gaseous NbCl5(py)⁻, doublet, anion of: pentachloro(pyridine)niobium; ωB97X-D3(BJ); minimum center–ligand bond length r(Nb–Cl) 2.347 angstrom; longest Nb(center)–Cl(ligand) distance 2.423 angstrom; distance between Nb and N 2.349 angstrom; narrowest Cl–Nb–Cl angle 90 deg; largest angle subtended at Nb by two Cl atoms 176 deg; minimum Cl-Nb-N angle 81 deg